Calculated properties

F on O's site in amorphous InGaZnO4 (mean over 11 sites with 1 In + 1 Ga + 1 Zn around the defect's anion, Fermi level at the conduction band minimum, against ½F2 and ½O2) was studied in HSE06 (remark: a learned potential made the glass; not checked against measurements; some sites trap no further electrons), where its ΔEf (charge +1) equals -0.87 eV.
pyrrole adsorbed on α-cristobalite SiO2(101) with 2.4 OSiMe3 and 2.4 OH per nm² (molecular adsorption, coverage 0.61 nm⁻²) was studied in ωB97M-V//r2SCAN+rVV10 (remark: not checked against measurements; one of several forms of this termination), where its E_ads (negative for stable adsorption) equals -0.66 eV.